DFT results

[r2SCAN] trigonal Dy2O2(CN2) (space group #164), (10-10) slab, terminated by a half layer of CN2, with DyO beneath: specific surface energy = 1.21 J m-2